{"compound": "A15 V3Ga", "space_group": "Pm-3n", "method": "GGA-PBEsol", "atomic volume [Å3/atom]": 13}
{"compound": "orthorhombic Nb₂B₃", "space_group": "Cmcm, orthorhombic", "method": "r2SCAN-L", "remark": "doubtful: it includes the strain energy of another functional's geometry", "ΔH_f [eV atom⁻¹]": -0.8}
{"compound": "tetragonal Zn₄TeSSe₂", "space_group": "I-4, tetragonal", "system": "SL with (m, n) = (1, 1)", "method": "MS0", "electron band mass [m_0]": 0.13}
{"compound": "orthorhombic V₂ZrC", "space_group": "Cmcm, orthorhombic", "method": "SevenNet-0 (machine-learned potential)", "remark": "doubtful: it relaxed to a cell whose proportions differ from the given one's by over 8%", "atomic volume [Å3/atom]": 13}
{"compound": "HfTiRhAu3", "space_group": "P4mm", "system": "1 + 1 superlattice", "method": "GGA-PBEsol", "electronic density of states near the Fermi level (within about 0.4 eV) [states/eV per atom]": 0.611}
{"compound": "rhombohedral GaAgCuRuSc₄", "space_group": "R3m, rhombohedral", "system": "SL with (m, n) = (1, 1)", "method": "SevenNet-0 (machine-learned potential)", "incompressibility [GPa]": 90}
{"compound": "ZnInPO", "space_group": "Pmc21", "method": "r²SCAN", "a [Å]": 3.886, "unit-cell edge length b [Å]": 6.204, "unit cell dimension c [Å]": 5.891, "calculated density [g/cm3]": 5.312, "⟨d_NN⟩ [Å]": 2.156, "mean interatomic distance between indium and its 2 nearest neighbouring atoms [Å]": 2.214}
{"compound": "Ge2SeTe", "system": "sheet", "method": "rev-vdW-DF2", "remark": "doubtful", "electron affinity χ [eV]": 3.6}
{"compound": "monoclinic Al₃PtCu", "space_group": "P2/m, monoclinic", "system": "SL with (m, n) = (1, 1)", "method": "MACE-MPA-0 (machine-learned potential)", "ΔH_f [eV atom⁻¹]": -0.6}
{"compound": "TiNi2Al2", "space_group": "R3m", "method": "GGA-PBEsol", "calculated density [g/cm3]": 5.538, "⟨d_NN⟩ [Å]": 2.508, "a [Å]": 2.727, "unit cell dimension c [Å]": 30.61, "mean interatomic distance between nickel and its 12 nearest neighbouring atoms [Å]": 2.621}
{"compound": "cubic AlIrFeHf", "space_group": "F-43m, cubic", "method": "v2-sregTM", "remark": "doubtful", "electron band mass [m_0]": 0.37}
{"compound": "tetragonal Ba₄SbBiO", "space_group": "I4mm, tetragonal", "method": "vdW-DF-cx", "calculated VBM–CBM gap [eV]": 0.9}
{"compound": "monoclinic Au₄Pd₄PtBa₃", "space_group": "C2/m, monoclinic", "system": "SL with (m, n) = (1, 1)", "method": "r²SCAN", "calculated VBM–CBM gap [eV]": 0.0}
{"compound": "tetragonal Sn₂Co₄MnTi", "space_group": "P4/nmm, tetragonal", "system": "SL with (m, n) = (2, 2)", "method": "SOGGA", "magnetization M [μB/atom]": 0.9}
{"compound": "orthorhombic Sn₂Rh", "space_group": "Cmce, orthorhombic", "method": "WC", "remark": "doubtful: it includes the strain energy of another functional's geometry", "ΔH_f [eV atom⁻¹]": -0.4}
{"compound": "trigonal Ru₃AsP", "space_group": "P3m1, trigonal", "system": "SL with (m, n) = (1, 1)", "method": "PET-OMAD-S (machine-learned potential)", "atomic volume [Å3/atom]": 14}